formula, space group, system, theory, result
Au6CuIn2, "P42/mnm, No. 136", "(001) facet, 6.0 Å film", DFT (r2SCAN), mean distance to the nearest neighbour 2.780 Å; distance between the film's outermost nuclei 4.683 Å; shortest distance between two atoms 2.622 Å
CaIrSn, "P4/nmm, No. 129", "(100) facet, 4.4 Å film", DFT (r2SCAN), mean distance to the nearest neighbour 2.699 Å; distance between the film's outermost nuclei 2.891 Å; shortest distance between two atoms 2.666 Å
Ir3PtGa4, "P4/mmm, No. 123", "(110) facet, 4.1 Å film", DFT (r2SCAN), mean distance to the nearest neighbour 2.597 Å; distance between the film's outermost nuclei 2.465 Å; shortest distance between two atoms 2.567 Å
Ag3CuAl2, P4mm, "(110) surface, 6.4 Å film", DFT (r2SCAN), mean distance to the nearest neighbour 2.627 Å; distance between the film's outermost nuclei 4.454 Å; shortest distance between two atoms 2.435 Å
ordered TaW0.8Mo0.2, "P4/mmm, No. 123", "(101) facet, 12.6 Å film", DFT (r2SCAN), mean distance to the nearest neighbour 2.704 Å; distance between the film's outermost nuclei 11.67 Å; shortest distance between two atoms 2.568 Å
ordered GaSe0.5S0.5, "R3m, No. 160", "sheet, 4 layers", r2SCAN+D3(BJ), mean distance to the nearest neighbour 2.392 Å; height between the outermost atoms 28.39 Å; mean spacing of the layers 7.908 Å
Ag2HgGeSe2Te2, "Fmm2, No. 42", "(110) facet, 15.3 Å film", DFT (r2SCAN), mean distance to the nearest neighbour 2.539 Å; distance between the film's outermost nuclei 16.06 Å; shortest distance between two atoms 2.346 Å
MoNi2Zn, -, "(110) film, about 7 Å thick, with Cr for the outermost Mo", DFT (PBEsol), mean distance to the nearest neighbour 2.468 Å; height between the outermost atoms 5.717 Å; distance from a replaced site to the nearest atom of the rest of the film 2.505 Å
La2SnSe5, -, "(100) film, about 12 Å thick (on the ordered crystal's own axes), with Te for the outermost Se", DFT (PBEsol), mean distance to the nearest neighbour 2.817 Å; height between the outermost atoms 11.79 Å; distance from a replaced site to the nearest atom of the rest of the film 2.925 Å
Sc5MnCu4, "P4/mmm, No. 123", "(110) facet, 6.7 Å film", DFT (r2SCAN), mean distance to the nearest neighbour 2.723 Å; distance between the film's outermost nuclei 4.627 Å; shortest distance between two atoms 2.634 Å
Sc3AgIn2, "P4/mmm, No. 123", "(110) facet, 4.7 Å film", DFT (r2SCAN), mean distance to the nearest neighbour 2.904 Å; distance between the film's outermost nuclei 2.712 Å; shortest distance between two atoms 2.769 Å
La2AlSi, "Pmc21, No. 26", "(010) facet, 12.1 Å film", DFT (r2SCAN), mean distance to the nearest neighbour 2.856 Å; distance between the film's outermost nuclei 10.60 Å; shortest distance between two atoms 2.560 Å
K2RuBr6, C2/m, "(001) surface, 11.8 Å film", hybrid DFT (HSE06), mean distance to the nearest neighbour 2.686 Å; distance between the film's outermost nuclei 9.534 Å; shortest distance between two atoms 2.433 Å
Ti2Co, -, "(001) film, about 10 Å thick ({100} on the underlying cubic axes), with Nb for the outermost Ti", DFT (PBEsol), mean distance to the nearest neighbour 2.573 Å; height between the outermost atoms 7.857 Å; distance from a replaced site to the nearest atom of the rest of the film 2.603 Å
CoGa2Al6, "P-62m, No. 189", "(10-10) facet, 17.8 Å film", DFT (r2SCAN), mean distance to the nearest neighbour 2.485 Å; distance between the film's outermost nuclei 16.09 Å; shortest distance between two atoms 2.394 Å
PbSnS2, -, "(10-10) film, about 8 Å thick ({211} on the underlying cubic axes), with Hg for the outermost Pb", DFT (PBEsol), mean distance to the nearest neighbour 2.628 Å; height between the outermost atoms 6.774 Å; distance from a replaced site to the nearest atom of the rest of the film 2.479 Å
InGa3Al2N6, C2, "(100) surface, 14.4 Å film", hybrid DFT (HSE06), mean distance to the nearest neighbour 1.896 Å; distance between the film's outermost nuclei 13.09 Å; shortest distance between two atoms 1.791 Å
W2MoN3, "P-6m2, No. 187", "(11-20) facet, 8.5 Å film", DFT (PBEsol), mean distance to the nearest neighbour 2.103 Å; distance between the film's outermost nuclei 7.008 Å; shortest distance between two atoms 2.044 Å
Sr2Pd2Al, "Fdd2, No. 43", "(100) facet, 5.1 Å film", DFT (r2SCAN), mean distance to the nearest neighbour 2.700 Å; distance between the film's outermost nuclei 4.555 Å; shortest distance between two atoms 2.435 Å
Ba2GeO2S2, "P21/m, No. 11", "(010) facet, 6.1 Å film", hybrid DFT (HSE06), mean distance to the nearest neighbour 2.116 Å; distance between the film's outermost nuclei 4.512 Å; shortest distance between two atoms 1.745 Å
Ta2MnRu, "P4/mmm, No. 123", "(110) facet, 8.7 Å film", DFT (PBEsol), mean distance to the nearest neighbour 2.564 Å; distance between the film's outermost nuclei 6.577 Å; shortest distance between two atoms 2.443 Å
Y6C2NTe3, "C2/m, No. 12", "(010) facet, 5.6 Å film", DFT (r2SCAN), mean distance to the nearest neighbour 2.563 Å; distance between the film's outermost nuclei 4.789 Å; shortest distance between two atoms 2.286 Å
Ta3B2, "P4/mbm, No. 127", "(101) facet, 4.3 Å film", DFT (r2SCAN), mean distance to the nearest neighbour 2.134 Å; distance between the film's outermost nuclei 3.459 Å; shortest distance between two atoms 1.805 Å
Cd4FeOSe4, "I-4, No. 82", "(100) facet, 9.1 Å film", DFT (r2SCAN), mean distance to the nearest neighbour 2.317 Å; distance between the film's outermost nuclei 8.758 Å; shortest distance between two atoms 2.063 Å
PtAu2, "P-3m1, No. 164", "(11-20) facet, 7.1 Å film", DFT (r2SCAN), mean distance to the nearest neighbour 2.738 Å; distance between the film's outermost nuclei 5.731 Å; shortest distance between two atoms 2.589 Å
ScZrTe, "P4/nmm, No. 129", "(001) facet, 7.9 Å film", DFT (r2SCAN), mean distance to the nearest neighbour 2.917 Å; distance between the film's outermost nuclei 5.050 Å; shortest distance between two atoms 2.914 Å
HfPtPd2, Cmcm, "(001) surface, 9.2 Å film", DFT (r2SCAN), mean distance to the nearest neighbour 2.710 Å; distance between the film's outermost nuclei 6.956 Å; shortest distance between two atoms 2.672 Å
Mn2Co2SiGe, "P-6m2, No. 187", "(11-20) facet, 6.0 Å film", DFT (PBEsol), mean distance to the nearest neighbour 2.364 Å; distance between the film's outermost nuclei 4.445 Å; shortest distance between two atoms 2.278 Å
Hf3Ti2In, "Cmmm, No. 65", "(010) facet, 13.2 Å film", DFT (r2SCAN), mean distance to the nearest neighbour 2.967 Å; distance between the film's outermost nuclei 11.02 Å; shortest distance between two atoms 2.918 Å
CaPdAs2, "Cmcm, No. 63", "(001) facet, 9.3 Å film", DFT (r2SCAN), mean distance to the nearest neighbour 2.610 Å; distance between the film's outermost nuclei 7.315 Å; shortest distance between two atoms 2.426 Å
HfNi4P2, "P42/mnm, No. 136", "(001) facet, 3.5 Å film", DFT (r2SCAN), mean distance to the nearest neighbour 2.261 Å; distance between the film's outermost nuclei 2.117 Å; shortest distance between two atoms 2.205 Å
Hf5Pd3, P4/mmm, "(110) surface, 6.9 Å film", DFT (r2SCAN), mean distance to the nearest neighbour 2.768 Å; distance between the film's outermost nuclei 4.938 Å; shortest distance between two atoms 2.700 Å